First-principles data

| formula | system | method | remark | result |
|---|---|---|---|---|
| amidinate ligand loss from Al(CH3CH(CH2)CH3)2(Me-amd)* to give Al(CH3CH(CH2)CH3)2* and Me-amd* on Al/Ru-terminated RuAl(110) | Me-amd: N,N'-dimethylacetamidinate | harmonic transition-state theory on rev-vdW-DF2 | this method missed its lab check on barriers | log10 of the rate constant of the forward reaction in s⁻¹ at 200 °C 8.8; log10 of the rate constant of the forward reaction in s⁻¹ at 300 °C 9.7; log10 of the rate constant of the forward reaction in s⁻¹ at 400 °C 10.4; log10 of the reverse rate constant in s⁻¹ at 300 °C, per site at unit coverages 7.7; log10 of the reactive sticking coefficient at 300 °C 0.0 |
| chd(ads) → cyclo[CH2CHCHCHCHCH](ads) + H(ads) on CO-precovered Ir(111) (5.8 CO per nm²) | 1.03 nm² cell, chd: 1,3-cyclohexadiene | harmonic transition-state theory on RPBE//rev-vdW-DF2 | the layer rearranges into a higher form than its reference, and a lower one may exist; may be too fast, as any rise to the separated fragments isn't counted; the reactant is unbound in this method, so this means little | log10 of the rate constant of the forward reaction in s⁻¹ at 200 °C 6.0; log10 of the rate constant of the forward reaction in s⁻¹ at 300 °C 7.2; log10 of the rate constant of the forward reaction in s⁻¹ at 400 °C 8.1 |
| the reaction Al(N(CH3)2)2(Me-amd)* → Al(N(CH3)2)(Me-amd)* + N(CH3)2* on Al/Cu-terminated η2-CuAl(001) (axes b < c < a) | Me-amd: N,N'-dimethylacetamidinate | harmonic transition-state theory on r²SCAN+rVV10//rev-vdW-DF2 | the same calculation in rev-vdW-DF2 missed its lab check on barriers; the barrier may be too low, as DFT didn't follow the whole path | log10 of the rate constant of the forward reaction in s⁻¹ at 200 °C 3.5; log10 of the rate constant of the forward reaction in s⁻¹ at 300 °C 5.3; log10 of the rate constant of the forward reaction in s⁻¹ at 400 °C 6.6; log10 of the reverse rate constant in s⁻¹ at 300 °C, per site at unit coverages 6.6; log10 of the reactive sticking coefficient at 300 °C 0.0 |
| reaction HCHO* → CH2* + O* on Ru(0001) precovered with 2.9 TMM per nm² | 1.02 nm² cell, tmm: trimethylenemethane | harmonic transition-state theory on RPBE//rev-vdW-DF2 | the reactant is unbound in this method, so this means little | log10 of the rate constant of the forward reaction in s⁻¹ at 200 °C 1.4; log10 of the rate constant of the forward reaction in s⁻¹ at 300 °C 3.4; log10 of the rate constant of the forward reaction in s⁻¹ at 400 °C 4.9 |
| reaction Mo(CH2CHCH2)Cp(CO)2* → Mo(CH2CHCH)Cp(CO)2* + H* on Mo(110) precovered with 4.6 O per nm² | supercell area of 1.75 nm² | harmonic transition-state theory on r²SCAN+rVV10//rev-vdW-DF2 | the same calculation in rev-vdW-DF2 missed its lab check on clean surfaces' barriers; may be too fast, as any rise to the separated fragments isn't counted | log10 of the rate constant of the forward reaction in s⁻¹ at 200 °C 9.4; log10 of the rate constant of the forward reaction in s⁻¹ at 300 °C 10.0; log10 of the rate constant of the forward reaction in s⁻¹ at 400 °C 10.5 |
| reaction Al(N(CH3)2)F2* → Al(N(CH3)2)F* + F* on Al-terminated D023-ZrAl3(110) | - | harmonic transition-state theory on rev-vdW-DF2 | this method missed its lab check on barriers | log10 of the rate constant of the forward reaction in s⁻¹ at 200 °C 8.3; log10 of the rate constant of the forward reaction in s⁻¹ at 300 °C 9.2; log10 of the rate constant of the forward reaction in s⁻¹ at 400 °C 9.8; log10 of the reverse rate constant in s⁻¹ at 300 °C, per site at unit coverages 10.9; log10 of the reactive sticking coefficient at 300 °C 0.0 |
| the reaction MoF5* + SiI3* → MoF4* + SiFI3* on Si-terminated Mo5Si3(110) | - | harmonic transition-state theory on optB88-vdW//rev-vdW-DF2 | the same calculation in rev-vdW-DF2 missed its lab check on barriers | 200 °C forward rate constant per site at unit coverages, log10(k/s⁻¹) 3.9; 300 °C forward rate constant per site at unit coverages, log10(k/s⁻¹) 5.6; 400 °C forward rate constant per site at unit coverages, log10(k/s⁻¹) 6.8 |
| RhCl(PF3)2* dissociation to Rh(PF3)2* + Cl* on C2H5/Rh(111) with 5.1 C2H5 species/nm² | supercell area of 1.57 nm² | harmonic transition-state theory on rev-vdW-DF2 | this method missed its lab check on clean surfaces' barriers; the barrier may be too high, as the path starts above the reactants' lowest state; no saddle was found on the path; may be too fast, as any rise to the separated fragments isn't counted | log10 of the rate constant of the forward reaction in s⁻¹ at 200 °C 10.0; log10 of the rate constant of the forward reaction in s⁻¹ at 300 °C 10.6; log10 of the rate constant of the forward reaction in s⁻¹ at 400 °C 11.1; log10(s_r) at 300 °C, with s_r the reactive sticking coefficient without blocking by the layer 0.0 |
| cleavage of SiH2Cl2* into SiHCl2* + H* on a Mo3Si(110) slab terminated by Si and pre-covered by 3.7 PF3 per nm² | supercell area of 1.35 nm² | harmonic transition-state theory on optB88-vdW//rev-vdW-DF2 | the same calculation in rev-vdW-DF2 missed its lab check on clean surfaces' barriers; the layer rearranges into a higher form than its reference, and a lower one may exist; an adsorbed state may be short-lived | log10 of the rate constant of the forward reaction in s⁻¹ at 200 °C 12.3; log10 of the rate constant of the forward reaction in s⁻¹ at 300 °C 12.5; log10 of the rate constant of the forward reaction in s⁻¹ at 400 °C 12.6 |
| the reaction AlH3(N(CH3)3)* → AlH3* + N(CH3)3* on Al-terminated θ-CuAl2(001) precovered with 3.3 (Cp) per nm² | 1.83 nm² cell | harmonic transition-state theory on optB88-vdW//rev-vdW-DF2 | the same calculation in rev-vdW-DF2 missed its lab check on clean surfaces' barriers; the surface itself rearranges; an adsorbed state may be short-lived; the barrier may be far too high, as the path may not begin at the reactant's lowest pose; the saddle has no imaginary mode on a rigid slab; the layer rearranges into a higher form than its reference, and a lower one may exist; the search may have missed a lower arrangement of the layer; may be too fast, as any rise to the separated fragments isn't counted | log10 of the rate constant of the forward reaction in s⁻¹ at 200 °C 3.6; log10 of the rate constant of the forward reaction in s⁻¹ at 300 °C 5.3; log10 of the rate constant of the forward reaction in s⁻¹ at 400 °C 6.5 |
| reaction Ni(CH2CHCH2)2* → Ni(CH2CHCH2)* + CH2CHCH2* on Ni-terminated δ-Ni2Si(100) (axes b < a < c) precovered with 6.7 CH3 per nm² | supercell area of 1.05 nm² | harmonic transition-state theory on RPBE//rev-vdW-DF2 | the layer rearranges into a higher form than its reference, and a lower one may exist; DFT didn't follow the whole path; may be too fast, as any rise to the separated fragments isn't counted; the reactant is unbound in this method, so this means little | log10 of the rate constant of the forward reaction in s⁻¹ at 200 °C -18.7; log10 of the rate constant of the forward reaction in s⁻¹ at 300 °C -13.5; log10 of the rate constant of the forward reaction in s⁻¹ at 400 °C -9.9 |
| the reaction MoBr4* → MoBr3* + Br* on Si-terminated hexagonal MoSi2(10-11) | - | harmonic transition-state theory on rev-vdW-DF2 | this method missed its lab check on barriers; the surface itself rearranges; it probably has a faster way to split | log10 of the rate constant of the forward reaction in s⁻¹ at 200 °C 11.1; log10 of the rate constant of the forward reaction in s⁻¹ at 300 °C 11.4; log10 of the rate constant of the forward reaction in s⁻¹ at 400 °C 11.6; log10 of the reverse rate constant in s⁻¹ at 300 °C, per site at unit coverages 6.7; log10 of the reactive sticking coefficient at 300 °C 0.0 |
| reaction Mo(HN(CH3)2)(N(CH3)2)2(NH2)* → Mo(N(CH3)2)2(NH2)* + HN(CH3)2* on Mo/N-terminated β-Mo2N(001) | - | harmonic transition-state theory on rev-vdW-DF2 | this method missed its lab check on barriers; the program warned about an electronic state; only an estimate, as no saddle converged | log10 of the rate constant of the forward reaction in s⁻¹ at 200 °C 5.1; log10 of the rate constant of the forward reaction in s⁻¹ at 300 °C 6.7; log10 of the rate constant of the forward reaction in s⁻¹ at 400 °C 7.7; log10 of the reverse rate constant in s⁻¹ at 300 °C, per site at unit coverages 0.6 |
| reaction Co(acac)2* → Co(acac)* + acac* on Co/Si-terminated CoSi2(110) | acac: acetylacetonate | harmonic transition-state theory on rev-vdW-DF2 | this method missed its lab check on barriers | log10 of the rate constant of the forward reaction in s⁻¹ at 200 °C 3.5; log10 of the rate constant of the forward reaction in s⁻¹ at 300 °C 5.3; log10 of the rate constant of the forward reaction in s⁻¹ at 400 °C 6.5; log10 of the reverse rate constant in s⁻¹ at 300 °C, per site at unit coverages -8.4; log10 of the reactive sticking coefficient at 300 °C 0.0 |
| surface reaction SiH2Cl2(ad) → SiH2Cl(ad) + Cl(ad) on the Si termination of C54-TiSi2(111) in the presence of 5.9 preadsorbed I atoms per nm² | supercell area of 1.36 nm² | harmonic transition-state theory on optB88-vdW//rev-vdW-DF2 | the same calculation in rev-vdW-DF2 missed its lab check on clean surfaces' barriers; the surface itself rearranges; the layer rearranges into a lower form than its reference; the layer has a lower arrangement that the search missed; counts from the reactant's rearranged layer; the saddle is mainly another motion than the bond's breaking | log10 of the rate constant of the forward reaction in s⁻¹ at 200 °C -3.8; log10 of the rate constant of the forward reaction in s⁻¹ at 300 °C -1.2; log10 of the rate constant of the forward reaction in s⁻¹ at 400 °C 0.6 |
| elementary step CH3N(CH3)NH* → N(CH3)2* + NH* on HfN(100) with mixed Hf/N termination | - | harmonic transition-state theory on RPBE//rev-vdW-DF2 | - | log10 of the rate constant of the forward reaction in s⁻¹ at 200 °C 6.6; log10 of the rate constant of the forward reaction in s⁻¹ at 300 °C 7.8; log10 of the rate constant of the forward reaction in s⁻¹ at 400 °C 8.7; log10 of the reverse rate constant in s⁻¹ at 300 °C, per site at unit coverages -8.1 |
| bond-breaking step that turns adsorbed CHOH into adsorbed HCO plus hydrogen adatom on Si/Ti-terminated Ti5Si3(0001) | - | harmonic transition-state theory on RPBE//rev-vdW-DF2 | the program warned about an electronic state | log10 of the rate constant of the forward reaction in s⁻¹ at 200 °C 8.6; log10 of the rate constant of the forward reaction in s⁻¹ at 300 °C 9.5; log10 of the rate constant of the forward reaction in s⁻¹ at 400 °C 10.1; log10 of the reverse rate constant in s⁻¹ at 300 °C, per site at unit coverages -8.9 |